HSE06 run on brannerite-type MgV₂O₆ finished: electronic permittivity = 4.32, refractive index = 2.08, birefringence = 0.304, reflectance below the gap = 0.123, electronic polarisability = 12.7 Å³ per formula unit